DFT results

amorphous multicomponent oxide with In, Ga and Zn cations in a mole ratio of 2:1:3, In atom (neighbours O at 2.02, 2.14, 2.15, 2.20 and 2.20 Å; nearest metal Zn at 2.85 Å; 2.49 Å from the defect) at an O vacancy (charge +1; the missing O was bonded to 1 In, 1 Ga and 2 Zn; nearest metals Ga at 1.8 Å, Zn at 2.2 Å, Zn at 2.3 Å, In at 2.5 Å and Zn at 3.5 Å) by r2SCAN (remark: a learned potential made the glass; this form is never the stable one in HSE06) → local s spin magnetization inside the PAW sphere 0.002 electrons, spin-up minus spin-down p occupancy of the atom's PAW sphere 0.002 electrons, d-orbital spin population in the atom's PAW sphere 0.003 electrons
indium arsenide InAs in F-43m, Tl on In's site at the intrinsic stacking fault on (111), q = 0 by r2SCAN (VASP) → net atomic charge of Tl from Bader analysis, site nearest the fault plane 0.4 e, distance from Tl on the site closest to the fault plane to its nearest As neighbor 2.699 angstrom, off-center displacement of Tl at the site closest to the fault plane 0.01 angstrom, Bader charge of Tl far from the fault 0.4 e, shortest nearest-neighbour distance d(Tl–As) at a site remote from the fault 2.697 angstrom, distance of the Tl atom from its ideal site in the bulk-like region far from the fault 0.00 angstrom
zirconium nitride ZrN in Fm-3m, randomly placed C atoms on N sites, concentration 12% on the nitrogen sublattice, 5.8 per 100 sites overall by PBEsol → typical nearest-neighbor distance d(C–C) 3.24 angstrom, typical interatomic distance from carbon to the closest nitrogen atom 3.22 angstrom, typical interatomic distance from carbon to the closest zirconium atom 2.27 angstrom, typical nearest-neighbor distance d(N–N) 3.21 angstrom, typical interatomic distance from nitrogen to the closest zirconium atom 2.28 angstrom, typical nearest-neighbor distance d(Zr–Zr) 3.21 angstrom
wurtzite AlN with Ca on 4.17% of the cation sites and Si on 4.17% of the cation sites, stress-free, one quasi-random Al44Ca2Si2N48 cell, single domain by PBEsol (remark: not checked against measurements) → stiffness coefficient C11 355 GPa, stiffness coefficient C12 133 GPa, stiffness coefficient C13 109 GPa, stiffness coefficient C33 335 GPa, stiffness coefficient C44 104 GPa
clean (0001) facet of Ru, reaction SiMe2(nBu)(NMe2) → C8H20NSi* + H* (by C-H scission; SiMe2(nBu)(NMe2) = butyl(dimethylamino)dimethylsilane), in-plane cell area 1.01 nm², pressure of the gas 10 Pa by transition-state theory on rev-vdW-DF2//r2SCAN+rVV10 (remark: this method missed its lab check on sticking probabilities; crowded by its periodic images) → Arrhenius parameter Ea for the rate constant from the adsorbed state at 250 °C 0.20 eV, log10 of the first-order rate constant for reaction of the adsorbed species, in s⁻¹, at 250 °C 10.3, log kb (base 10, backward reaction, s⁻¹) at 250 °C 3.2, log10 of the reaction probability at 250 °C 0.0
OH-terminated amorphous SiO₂ (4.1 OH nm⁻²), tetrakis(dimethylamido)hafnium adsorbed on a full inhibitor layer of butylphosphonic acid (bound by BuPO3H2 + OH* → PC4H10O3* + H2O; 3.4 per nm²), lateral cell area: 1.45 nm² by transition-state theory on optB88-vdW//r2SCAN+rVV10 (remark: not checked against measurements; one patch of a glass that a learned potential made; the slab has a lower form; with estimated vibrations) → log10 of the first-order rate constant for molecular desorption in s⁻¹ at 150 °C 8.5, log10 of the first-order rate constant for molecular desorption in s⁻¹ at 250 °C 10.6, log10 of the first-order rate constant for molecular desorption in s⁻¹ at 350 °C 11.9
CSi in P6₃mc, recoiling Si atom, one simulation of a 67.5 eV primary knock-on atom with 4 bonds to carbon on one of the crystallographically distinct 4H sites, supercell of 192 atoms at 0 K, launched in the [-0.2 -0.8 1 0.35] direction, 54° from head-on to a bonded atom, along a line missing the silicon atom 4.3 Å ahead by 0.7 Å by RPBE on r2SCAN geometries (remark: not checked against measurements) → excess energy of the relaxed damaged cell over the undamaged cell 16.25 eV
Ti in P6₃/mmc, slip by 1/3[-12-10] on (10-10), 3% tensile strain normal to the plane, including the work done against the constant normal stress by PBEsol on r2SCAN geometries (remark: not checked against measurements; the true top may lie between two points) → unstable stacking-fault energy, relaxed only along the normal 189 mJ/m²
P42/nmc tetragonal ZrO₂, Fe on 6.25% of cation sites, compensating O vacancies on 1.56% of O sites, no applied stress, one SQS realization with cell contents Zr₃₀Fe₂O₆₃ by r2SCAN+rVV10 → ECN of Fe 4.2, mean bond length around Fe 1.950 angstrom, ECN of Zr 6.7, mean bond length around Zr 2.152 angstrom, ECN of O 3.3, mean bond length around O 2.140 angstrom
scandium-doped wurtzite GaN (25% of cation sites), film orientation (0001), +3% biaxial strain, single quasi-random Ga₃₆Sc₁₂N₄₈ supercell, mono-domain by r2SCAN (remark: the same calculation in r2SCAN+rVV10 missed its lab check) → effective d33 of a film clamped by its substrate, along the film normal 10.70 pm/V
amorphous multicomponent oxide with In, Ga and Zn cations in a mole ratio of 1:1:2, Zn atom (neighbours O at 1.97, 1.97 and 1.99 Å; H at 1.65 Å; nearest metal Zn at 2.78 Å; 1.65 Å from the defect) at an O vacancy holding one H (charge -1; as H on metal; the missing O was bonded to 1 In, 1 Ga and 2 Zn; nearest metals Zn at 1.9 Å, Zn at 1.9 Å, In at 2.5 Å, Ga at 2.9 Å and In at 3.4 Å) by LAK ΔSCF on r2SCAN geometries (remark: not checked against measurements; a learned potential made the glass; it may ionize in a larger cell; metals trap two of the electrons, and in HSE06 such forms are almost never as stable as charge +1; includes a lasting rearrangement of the glass; without the cell's charged background, about 0.2 eV higher per unit of positive charge) → core-electron binding energy shift ΔCEBE of Zn 2p from the Zn mean in the defect-free film 0.47 eV
single copper adatom on the (111) surface of rhodium with quarter-monolayer nitrogen coverage by r2SCAN+rVV10 (remark: this method missed its lab check on metal adatoms; the slab's magnetism may be an artefact; the added element's arrangement is assumed) → adsorption energy relative to the free atom (negative = bound) -3.296 eV
clean (110) facet of W, reaction [S]* + HfCl4 → Cl* + [S]HfCl3* at a full inhibitor layer of butanethiol (bound by BuSH → C4H9* + S* + ½ H2; 2.7 per nm²), in-plane cell area 1.48 nm², pressure of the gas 10 Pa by transition-state theory on rev-vdW-DF2//r2SCAN+rVV10 (remark: not checked against measurements; an unconfirmed saddle; the product can fall back, so it assumes a further step that takes 1 s; the top may be a constrained point on the way into the layer; with estimated vibrations) → log10 of the site-normalized net reaction rate in s⁻¹ at 150 °C, with competing channels neglected -8.9, log10 of the site-normalized net reaction rate in s⁻¹ at 250 °C, with competing channels neglected -9.9, log10 of the site-normalized net reaction rate in s⁻¹ at 350 °C, with competing channels neglected -10.5
(103) twin plane in monoclinic HfO₂ by PBEsol (remark: not checked against measurements; a lower structure may exist; may depend on the cell's size) → grain boundary energy 1.519 J m⁻²
amorphous multicomponent oxide with In, Ga and Zn cations in a mole ratio of 5:1:6, O atom (bonded to 2 In and 2 Zn; 3.88 Å from the defect) at an O vacancy (charge 0; the missing O was bonded to 2 In and 2 Zn; nearest metals Zn at 2.1 Å, In at 2.3 Å, Zn at 2.3 Å, In at 2.5 Å and Zn at 2.9 Å) by HSE06 on r2SCAN geometries (remark: such values missed their lab check; a learned potential made the glass; it may ionize in a larger cell) → ¹⁷O quadrupolar coupling constant C_Q 3.05 MHz
SiI₂(CH₃)₂* → SiI(CH₃)₂* + I* on Mo(110) by harmonic transition-state theory on RPBE//rev-vdW-DF2 (remark: it probably has a faster way to split; further bonds break past the saddle) → log10 of the forward rate constant in s⁻¹ at 200 °C 12.0, log10 of the forward rate constant in s⁻¹ at 300 °C 12.1, log10 of the forward rate constant in s⁻¹ at 400 °C 12.2, log10 of the reverse rate coefficient in s⁻¹ per surface site at 300 °C, for unit coverages of the reacting species 9.8, log10 of the reaction probability per incident gas molecule at 300 °C -3.0